Simulation summary

## tetragonal BiLa₄Te₇ in P4̄m2, neutral tellurium vacancy defect (Vac_Te) (site 1 of 5), 24-atom host supercell, chemical potentials taken from the elemental phases
DFT (PBEsol) results
remark: doubtful
E_form: 2.21 eV

## orthorhombic NiRh₂Si₂Y in Imma, neutral rhodium-on-silicon antisite (Rh_Si), 36-atom host supercell, chemical potentials taken from the elemental phases
DFT (r2SCAN) results
E_form: 1.71 eV

## tetragonal Co₃Pd in P4/mmm, neutral palladium vacancy defect (Vac_Pd), 32-atom supercell, Co-rich conditions
r²SCAN+rVV10 results
remark: doubtful: it includes the strain energy of another functional's geometry
E_form: 1.73 eV

## orthorhombic AgCo₃Nb₂ in Ama2, neutral niobium-on-silver antisite (Nb_Ag), 36-atom host supercell, chemical potentials taken from the elemental phases
DFT (PBEsol) results
E_form: -1.34 eV

## monoclinic Al₃As₂Sb in Pm, neutral arsenic vacancy defect (Vac_As) (site 3 of 4), 48-atom host supercell, chemical potentials taken from the elemental phases
DFT (PBEsol) results
E_form: 3.80 eV

## trigonal S₂Se₄Sn₂Ta in P3m1, neutral tantalum vacancy defect (Vac_Ta), 36-atom host supercell, chemical potentials taken from the elemental phases
SCAN+rVV10 results
remark: doubtful: it includes the strain energy of another functional's geometry
E_form: 2.67 eV

## hexagonal CCoN₂ in P6₃/mmc, neutral carbon vacancy defect (Vac_C), 32-atom host supercell, chemical potentials taken from the elemental phases
hybrid DFT (HSE06) results
remark: doubtful: it includes the strain energy of another functional's geometry
E_form: 1.65 eV

## tetragonal BaCuLaO₄ in I4mm, neutral copper vacancy defect (Vac_Cu), 35-atom host supercell, chemical potentials taken from the elemental phases
DFT (PBEsol) results
E_form: 2.89 eV

## orthorhombic BaBrCl in Pnma, neutral bromine vacancy defect (Vac_Br), 24-atom host supercell, chemical potentials taken from the elemental phases
hybrid DFT (HSE06) results
E_form: 4.25 eV

## YScRhPt in P4mm, neutral Pt vacancy, 32-atom cell, from the pure elements
hybrid DFT (HSE06) results
remark: doubtful: it includes the strain energy of another functional's geometry
E_form: 2.22 eV

## cubic AuInNiRh in F4̄3m, neutral nickel vacancy defect (Vac_Ni), 32-atom host supercell, chemical potentials taken from the elemental phases
DFT (PBEsol) results
E_form: 0.26 eV

## orthorhombic Ga₂SnY₅ in Fmmm, neutral tin vacancy defect (Vac_Sn), 32-atom host supercell, chemical potentials taken from the elemental phases
r²SCAN+SOC results
remark: doubtful: it includes the strain energy of another functional's geometry
E_form: 4.04 eV

## rhombohedral AgAu₂Ba₆Pd in R3, neutral barium vacancy defect (Vac_Ba) (site 2 of 2), 30-atom host supercell, chemical potentials taken from the elemental phases
DFT (r2SCAN) results
E_form: 1.62 eV

## orthorhombic AlAu₂Sr₂ in Fdd2, neutral oxygen interstitial (Oᵢ), 30-atom host supercell, chemical potentials taken from the elemental phases
BLYP results
remark: doubtful: it includes the strain energy of another functional's geometry
E_form: -5.03 eV

## rhombohedral Cd₃MgO₆Zn₂ in R3, neutral cadmium vacancy defect (Vac_Cd), 24-atom host supercell, chemical potentials taken from the elemental phases
hybrid DFT (HSE06) results
remark: doubtful: it includes the strain energy of another functional's geometry
E_form: 5.88 eV

## rhombohedral MoW₇ in R3̄m, neutral nitrogen interstitial (Nᵢ), 32-atom supercell, W-rich conditions
DFT (r2SCAN) results
E_form: 1.30 eV

## cubic BiZr in P2₁3, neutral zirconium vacancy defect (Vac_Zr), 32-atom supercell, Zr-rich conditions
SevenNet-l3i5 (machine-learned potential) results
E_form: 0.94 eV

## rhombohedral B₅Ga₂P₆Sb in R3m, neutral gallium-on-boron antisite (Ga_B) (site 1 of 5), 42-atom host supercell, chemical potentials taken from the elemental phases
DFT (r2SCAN) results
E_form: -0.30 eV

## TaPO5 in P4/nmm, neutral P vacancy, 28-atom cell, from the pure elements
r²SCAN-L results
remark: doubtful: it includes the strain energy of another functional's geometry
E_form: 15.06 eV

## cubic AuMg₃N in Pm3̄m, neutral gold vacancy defect (Vac_Au), 40-atom host supercell, chemical potentials taken from the elemental phases
DFT (r2SCAN) results
remark: doubtful
E_form: 1.90 eV

## orthorhombic Au₃Cu₁₃ in Amm2, neutral boron interstitial (Bᵢ), 32-atom supercell, Au-rich conditions
DFT (r2SCAN) results
E_form: 1.65 eV

## MgZn3Se3Te in Amm2, neutral Mg vacancy, 32-atom cell, from the pure elements
BEEF-vdW results
remark: doubtful: it includes the strain energy of another functional's geometry
E_form: 3.97 eV

## tetragonal AgAlCd₂Se₄ in I4̄2m, neutral krypton interstitial (Krᵢ), 32-atom host supercell, chemical potentials taken from the elemental phases
hybrid DFT (HSE06) results
remark: doubtful: it includes the strain energy of another functional's geometry
E_form: 3.15 eV

## monoclinic GeY in C2/c, neutral germanium-on-yttrium antisite (Ge_Y), 32-atom supercell, Ge-rich conditions
DFT (PBEsol) results
E_form: 0.98 eV

## Y2Ni4Ga3Si in P-4m2, neutral Ni vacancy (site 2 of 3), 30-atom cell, from the pure elements
MACE-MPA-0 (machine-learned potential) results
E_form: 0.97 eV

## W2TiMoTe8 in P-6m2, neutral Mo-on-Te antisite (site 2 of 4), 36-atom cell, from the pure elements
r²SCAN-L results
remark: doubtful: it includes the strain energy of another functional's geometry
E_form: 3.46 eV

## trigonal Br₂Hg in P3̄m1, neutral bromine vacancy defect (Vac_Br), 27-atom supercell, Br-rich conditions
r²SCAN+D3(BJ) results
E_form: 2.67 eV

## rhombohedral AgCa₂O₆Ru in R3, neutral calcium vacancy defect (Vac_Ca) (site 2 of 2), 40-atom host supercell, chemical potentials taken from the elemental phases
hybrid DFT (HSE06) results
remark: doubtful: it includes the strain energy of another functional's geometry
E_form: 9.41 eV

## MgAgZn2 in I-4m2, neutral Zn-on-Ag antisite, 32-atom cell, from the pure elements
PET-MAD-S 1.6 (machine-learned potential) results
E_form: 0.23 eV

## orthorhombic Fe₃Mo₄ in Cmmm, neutral molybdenum vacancy defect (Vac_Mo) (14-fold site), 42-atom supercell, Fe-rich conditions
DFT (PBEsol) results
remark: doubtful: the cells may be in different spin or electronic states, so their differences needn't come from the stated change
E_form: 2.83 eV

## trigonal Cl₆K₂Nb in P3̄m1, neutral hydrogen interstitial (Hᵢ), 27-atom host supercell, chemical potentials taken from the elemental phases
DFT-LDA results
remark: doubtful: it includes the strain energy of another functional's geometry
E_form: 0.23 eV

## monoclinic MgZn₄ in C2/m, neutral zinc-on-magnesium antisite (Zn_Mg), 30-atom supercell, Zn-rich conditions
hybrid DFT (HSE06) results
remark: doubtful: it includes the strain energy of another functional's geometry
E_form: 0.16 eV